Computed values

[HSE06 hybrid DFT] Ca3In3S3ICl2 (No. 8) (remark: doubtful: it includes the strain energy of another functional's geometry): E_mix (ref. CaInSCl and CaInSI, both R3m) = -0.300 meV/atom